Calculated properties

formula, space group, system, theory, remark, result
ZrSiO4, I41/amd, Pb on Si's site, r²SCAN with HSE06 band edges, a charge may not be stable, zero phonon line (hole capture at charge -1) 3.97 eV; relaxation energy (hole capture at charge -1) 1.23 eV; mean phonon energy (hole capture at charge -1) 63 meV; lower bound on the Huang Rhys factor (hole capture at charge -1) 19.6; classical barrier to nonradiative capture (hole capture at charge -1) 1.53 eV; emission width at 300 K (hole capture at charge -1) 0.71 eV
alpha-GeSe, Pnma, niobium substituting for germanium, HSE, -, zero phonon line (electron capture at charge +1) 0.89 eV; relaxation energy (electron capture at charge +1) 0.60 eV; mean phonon energy (electron capture at charge +1) 11 meV; lower bound on the Huang Rhys factor (electron capture at charge +1) 56.1; classical barrier to nonradiative capture (electron capture at charge +1) 0.04 eV
rutile MgF₂, P4₂/mnm, interstitial iron, r²SCAN with HSE06 band edges, a lower state may be missing; an unsure finite-size correction, zero phonon line (hole capture at charge +1) 5.79 eV; relaxation energy (hole capture at charge +1) 2.00 eV; emission width at 300 K (hole capture at charge +1) 0.90 eV
Aurivillius-phase Ta₂Bi₂SrO₉, Cmc2₁, molybdenum substituting for tantalum, DD-RSH-CAM, -, zero phonon line (hole capture at charge 0) 2.64 eV; relaxation energy (hole capture at charge 0) 1.11 eV; mean phonon energy (hole capture at charge 0) 86 meV; lower bound on the Huang Rhys factor (hole capture at charge 0) 12.9; classical barrier to nonradiative capture (hole capture at charge 0) 0.53 eV; emission peak if radiative (hole capture at charge 0) 1.53 eV
rhombohedral AlLaO₃, -, interstitial argon, r²SCAN with HSE06 band edges, the carriers may be the host's own; a lower state may be missing, zero phonon line (hole capture at charge +1) 2.74 eV; relaxation energy (hole capture at charge +1) 2.24 eV; classical barrier to nonradiative capture (hole capture at charge +1) 0.03 eV
MgZnO2, Pmc21, "Au on Mg's site, an ordered alloy", r²SCAN with HSE06 band edges, this method missed its lab check on levels, zero phonon line (hole capture at charge -1) 2.19 eV; relaxation energy (hole capture at charge -1) 0.66 eV; classical barrier to nonradiative capture (hole capture at charge -1) 0.87 eV
rhombohedral YOF, -, interstitial chromium, HSE, a lower state may be missing; this method missed its lab check on levels, zero phonon line (electron capture at charge +3) 4.10 eV; relaxation energy (electron capture at charge +3) 2.38 eV; emission peak if radiative (electron capture at charge +3) 1.72 eV; emission width at 300 K (electron capture at charge +3) 0.94 eV
α-Ga2O3, R-3c, Ba on Ga's site, HSE, not checked against measurements, zero phonon line (electron capture at charge 0) 3.26 eV; relaxation energy (electron capture at charge 0) 1.22 eV; mean phonon energy (electron capture at charge 0) 73 meV; lower bound on the Huang Rhys factor (electron capture at charge 0) 16.7; classical barrier to nonradiative capture (electron capture at charge 0) 0.85 eV; emission peak if radiative (electron capture at charge 0) 2.04 eV
ordered Mg₀.₇₅Cd₀.₂₅Te, P-43m, "indium substituting for magnesium, ordered phase of the alloy", HSE, a charge may not be stable; this method missed its lab check on levels, zero phonon line (hole capture at charge 0) 2.26 eV; relaxation energy (hole capture at charge 0) 0.47 eV; mean phonon energy (hole capture at charge 0) 18 meV; lower bound on the Huang Rhys factor (hole capture at charge 0) 26.5; classical barrier to nonradiative capture (hole capture at charge 0) 1.72 eV; emission peak if radiative (hole capture at charge 0) 1.79 eV
ordered Ga₀.₁₂₅Al₀.₈₇₅N, Cm, "niobium substituting for gallium, ordered phase of the alloy", HSE, -, zero phonon line (hole capture at charge +1) 2.71 eV; relaxation energy (hole capture at charge +1) 0.79 eV; mean phonon energy (hole capture at charge +1) 87 meV; lower bound on the Huang Rhys factor (hole capture at charge +1) 9.0; classical barrier to nonradiative capture (hole capture at charge +1) 1.18 eV; emission peak if radiative (hole capture at charge +1) 1.93 eV
ordered GeSe₀.₇₅S₀.₂₅, P-1, "interstitial manganese, ordered phase of the alloy", r²SCAN+rVV10 with HSE06 band edges, a lower state may be missing, zero phonon line (electron capture at charge +2) 0.79 eV
GaAl3P4, P-43m, "interstitial N, an ordered alloy", r²SCAN with HSE06 band edges, a lower state may be missing, zero phonon line (hole capture at charge -1) 1.54 eV; relaxation energy (hole capture at charge -1) 0.52 eV; mean phonon energy (hole capture at charge -1) 53 meV; lower bound on the Huang Rhys factor (hole capture at charge -1) 9.8; classical barrier to nonradiative capture (hole capture at charge -1) 0.50 eV; emission width at 300 K (hole capture at charge -1) 0.44 eV
ordered ZnSe₀.₂₅S₀.₇₅, P-43m, "phosphorus substituting for sulfur, ordered phase of the alloy", DD-RSH-CAM, this method missed its lab check on levels, zero phonon line (electron capture at charge 0) 2.52 eV; relaxation energy (electron capture at charge 0) 0.53 eV; mean phonon energy (electron capture at charge 0) 27 meV; lower bound on the Huang Rhys factor (electron capture at charge 0) 19.5; classical barrier to nonradiative capture (electron capture at charge 0) 1.84 eV; emission peak if radiative (electron capture at charge 0) 1.98 eV
MgZnSe2, P-4m2, "interstitial Mo, an ordered alloy", HSE, a lower state may be missing; this method missed its lab check on levels, zero phonon line (hole capture at charge +1) 1.61 eV; relaxation energy (hole capture at charge +1) 0.30 eV; mean phonon energy (hole capture at charge +1) 29 meV; lower bound on the Huang Rhys factor (hole capture at charge +1) 10.2; classical barrier to nonradiative capture (hole capture at charge +1) 1.43 eV; emission peak if radiative (hole capture at charge +1) 1.31 eV
HfZrO4, Cmmm, Pd on Zr's site, DD-RSH-CAM, a charge may not be stable, zero phonon line (electron capture at charge -1) 3.79 eV; relaxation energy (electron capture at charge -1) 1.48 eV; mean phonon energy (electron capture at charge -1) 76 meV; lower bound on the Huang Rhys factor (electron capture at charge -1) 19.5; classical barrier to nonradiative capture (electron capture at charge -1) 0.90 eV; emission peak if radiative (electron capture at charge -1) 2.31 eV
ordered AlSb₀.₅As₀.₅, P-4m2, "interstitial phosphorus, ordered phase of the alloy", HSE, a lower state may be missing; this method missed its lab check on levels, zero phonon line (hole capture at charge -1) 0.74 eV; relaxation energy (hole capture at charge -1) 0.30 eV; mean phonon energy (hole capture at charge -1) 24 meV; lower bound on the Huang Rhys factor (hole capture at charge -1) 12.5; classical barrier to nonradiative capture (hole capture at charge -1) 0.16 eV; emission peak if radiative (hole capture at charge -1) 0.44 eV
ordered Ga₀.₇₅Al₀.₂₅P, P-43m, "barium substituting for gallium, ordered phase of the alloy", HSE, not checked against measurements, zero phonon line (electron capture at charge 0) 1.32 eV; relaxation energy (electron capture at charge 0) 0.28 eV; mean phonon energy (electron capture at charge 0) 22 meV; classical barrier to nonradiative capture (electron capture at charge 0) 1.00 eV; emission peak if radiative (electron capture at charge 0) 1.05 eV; emission width at 300 K (electron capture at charge 0) 0.29 eV
ordered Mg₀.₁₂₅Zn₀.₈₇₅Se, F-43m, "interstitial phosphorus, ordered phase of the alloy", DD-RSH-CAM, a lower state may be missing; a charge may not be stable; this method missed its lab check on levels, zero phonon line (hole capture at charge 0) 1.79 eV; relaxation energy (hole capture at charge 0) 1.19 eV; emission peak if radiative (hole capture at charge 0) 0.60 eV; emission width at 300 K (hole capture at charge 0) 0.59 eV
As₂Se₃, C2/m, interstitial hydrogen, r²SCAN+rVV10 with HSE06 band edges, a lower state may be missing; this method missed its lab check on levels, zero phonon line (electron capture at charge 0) 0.66 eV; relaxation energy (electron capture at charge 0) 0.35 eV; classical barrier to nonradiative capture (electron capture at charge 0) 0.07 eV
A-type La₂O₃, -, iron substituting for lanthanum, DD-RSH-CAM, this method missed its lab check on levels, zero phonon line (hole capture at charge -1) 4.16 eV; relaxation energy (hole capture at charge -1) 2.01 eV; mean phonon energy (hole capture at charge -1) 45 meV; lower bound on the Huang Rhys factor (hole capture at charge -1) 44.3; classical barrier to nonradiative capture (hole capture at charge -1) 0.57 eV; emission peak if radiative (hole capture at charge -1) 2.15 eV
orthorhombic Sb2Se3, Pnma, interstitial Cr, HSE, a lower state may be missing; this method missed its lab check on levels, zero phonon line (electron capture at charge +3) 0.81 eV; relaxation energy (electron capture at charge +3) 0.39 eV; mean phonon energy (electron capture at charge +3) 14 meV; lower bound on the Huang Rhys factor (electron capture at charge +3) 27.0; classical barrier to nonradiative capture (electron capture at charge +3) 0.11 eV; emission peak if radiative (electron capture at charge +3) 0.42 eV
ferroelectric NbLiO₃, -, platinum substituting for niobium, r²SCAN with HSE06 band edges, -, zero phonon line (electron capture at charge 0) 3.13 eV; relaxation energy (electron capture at charge 0) 0.70 eV; mean phonon energy (electron capture at charge 0) 80 meV; lower bound on the Huang Rhys factor (electron capture at charge 0) 8.8; classical barrier to nonradiative capture (electron capture at charge 0) 2.11 eV; emission width at 300 K (electron capture at charge 0) 0.58 eV
TiZrPb₂O₆, R3m, "rhodium substituting for lead, Wyckoff 3a site, 9-fold coordinated by O, mean neighbour distance 2.77 Å", r²SCAN with HSE06 band edges, a charge may not be stable, zero phonon line (electron capture at charge 0) 2.15 eV; relaxation energy (electron capture at charge 0) 0.63 eV; mean phonon energy (electron capture at charge 0) 44 meV; classical barrier to nonradiative capture (electron capture at charge 0) 0.92 eV; emission width at 300 K (electron capture at charge 0) 0.47 eV
hexagonal GeO₂, -, lithium substituting for germanium, r²SCAN with HSE06 band edges, -, zero phonon line (electron capture at charge 0) 2.83 eV; relaxation energy (electron capture at charge 0) 1.09 eV; mean phonon energy (electron capture at charge 0) 77 meV; lower bound on the Huang Rhys factor (electron capture at charge 0) 14.1; classical barrier to nonradiative capture (electron capture at charge 0) 0.69 eV; emission width at 300 K (electron capture at charge 0) 0.72 eV
Al₇BN₈, Cm, "gold substituting for boron, ordered phase of the alloy", HSE, -, zero phonon line (electron capture at charge -1) 2.75 eV; relaxation energy (electron capture at charge -1) 0.72 eV; mean phonon energy (electron capture at charge -1) 75 meV; lower bound on the Huang Rhys factor (electron capture at charge -1) 9.6; classical barrier to nonradiative capture (electron capture at charge -1) 1.42 eV; emission peak if radiative (electron capture at charge -1) 2.03 eV
Si₂CN₄, Aea2, rhenium substituting for carbon, r²SCAN with HSE06 band edges, -, zero phonon line (electron capture at charge 0) 3.11 eV; relaxation energy (electron capture at charge 0) 0.85 eV; mean phonon energy (electron capture at charge 0) 92 meV; classical barrier to nonradiative capture (electron capture at charge 0) 1.50 eV; emission width at 300 K (electron capture at charge 0) 0.68 eV
ordered In₀.₂₅Al₀.₇₅P, P-43m, "titanium substituting for aluminum, ordered phase of the alloy", r²SCAN with HSE06 band edges, this method missed its lab check on levels, zero phonon line (electron capture at charge +1) 1.25 eV; relaxation energy (electron capture at charge +1) 0.17 eV; mean phonon energy (electron capture at charge +1) 43 meV; lower bound on the Huang Rhys factor (electron capture at charge +1) 3.9; classical barrier to nonradiative capture (electron capture at charge +1) 1.75 eV; emission width at 300 K (electron capture at charge +1) 0.24 eV
ordered AlSb₀.₇₅As₀.₂₅, P-43m, "sodium substituting for aluminum, ordered phase of the alloy", DD-RSH-CAM, -, zero phonon line (electron capture at charge -1) 0.77 eV; relaxation energy (electron capture at charge -1) 0.24 eV; mean phonon energy (electron capture at charge -1) 23 meV; lower bound on the Huang Rhys factor (electron capture at charge -1) 10.3; classical barrier to nonradiative capture (electron capture at charge -1) 0.30 eV; emission peak if radiative (electron capture at charge -1) 0.53 eV
ordered GeSe₀.₂₅S₀.₇₅, P-1, "gallium substituting for germanium, chemically ordered alloy, 2i site, 3 S neighbors, mean bond length 2.44 Å", HSE, a charge may not be stable; not checked against measurements, zero phonon line (electron capture at charge 0) 1.08 eV; relaxation energy (electron capture at charge 0) 0.47 eV; mean phonon energy (electron capture at charge 0) 27 meV; lower bound on the Huang Rhys factor (electron capture at charge 0) 17.4; classical barrier to nonradiative capture (electron capture at charge 0) 0.20 eV; emission peak if radiative (electron capture at charge 0) 0.61 eV
InAlP2, P-4m2, W on Al's site, DD-RSH-CAM, -, zero phonon line (hole capture at charge 0) 1.38 eV; relaxation energy (hole capture at charge 0) 0.11 eV; emission peak if radiative (hole capture at charge 0) 1.26 eV; emission width at 300 K (hole capture at charge 0) 0.18 eV
MgZn3Se4, P-43m, "P on Se's site, an ordered alloy", HSE, not checked against measurements, zero phonon line (electron capture at charge 0) 1.90 eV; relaxation energy (electron capture at charge 0) 0.47 eV; mean phonon energy (electron capture at charge 0) 32 meV; lower bound on the Huang Rhys factor (electron capture at charge 0) 14.9; classical barrier to nonradiative capture (electron capture at charge 0) 1.07 eV; emission peak if radiative (electron capture at charge 0) 1.42 eV
luzonite Ga₀.₇₅Al₀.₂₅As, P-43m, "vanadium substituting for aluminum, ordered phase of the alloy", HSE, this method missed its lab check on levels, zero phonon line (hole capture at charge -1) 1.36 eV; relaxation energy (hole capture at charge -1) 0.17 eV; mean phonon energy (hole capture at charge -1) 22 meV; lower bound on the Huang Rhys factor (hole capture at charge -1) 7.7; classical barrier to nonradiative capture (hole capture at charge -1) 2.07 eV; emission peak if radiative (hole capture at charge -1) 1.19 eV